DFT results

Within MS2, cubic TaNi3 (space group Pm-3m) is found to have an E_form of -0.15 eV/atom.

Within PET-OMAD-S (machine-learned potential), monoclinic Mg4In4Ge (space group Cm) is found to have an E_form of -0.06 eV/atom.

orthorhombic Fe5MnPt6 (space group Immm) was studied in SevenNet-l3i5 (machine-learned potential) (remark: not the ground state), where its E_form equals -0.23 eV/atom.

Within r²SCAN+D3(BJ), monoclinic SnZrSSe3 (space group P21/m) is found to have an E_form of -1.02 eV/atom.

tetragonal Au3In4Sn (space group P4mm) was studied in PET-OMat-S (machine-learned potential), where its E_form equals -0.10 eV/atom.

Within r2SCAN meta-GGA, Mo3Ta5 (space group P4/mmm) is found to have an E_form of -0.16 eV/atom.

Within r2SCAN meta-GGA, rhombohedral Ti3Nb2V2N7 (space group R3m) is found to have an E_form of -1.51 eV/atom.

monoclinic ordered Mg0.1Hg0.1Zn0.8Se0.6Te0.4 (space group C2) was studied in PET-OMat-S (machine-learned potential), where its E_form equals -0.60 eV/atom.

monoclinic ordered AgBSTe0.5Se0.5 (space group C2) was studied in rev-vdW-DF2, where its E_form equals -0.16 eV/atom.

monoclinic Al2In2NPAs2 (space group C2) was studied in r2SCAN meta-GGA, where its E_form equals -0.45 eV/atom.

ZrSc3N4 (space group Pm-3m) was studied in r2SCAN meta-GGA, where its E_form equals -2.21 eV/atom.

Within GGA-PBEsol, GeZr2C2Sn (space group I-4m2) is found to have an E_form of 0.35 eV/atom.